First-principles data

According to DFT-HSE06, self-trapped holes (a peroxide at charge +2) in amorphous InGaZnO4 of low density (4.75 g/cm³) (on atoms within a few Å of an O site at the top of the valence band, originally bonded to Zn at 1.92 Å, Zn at 1.94 Å, In at 2.12 Å) (remark: a learned potential made the glass; not checked against measurements, and a related check on crystals missed; a single hole may be bound too weakly; one site in one model) has a trap depth E$_c$ − E$_t$ (+/0) of 2.06 eV and a trap level E$_t$ − E$_v$ (+/0) of 0.51 eV.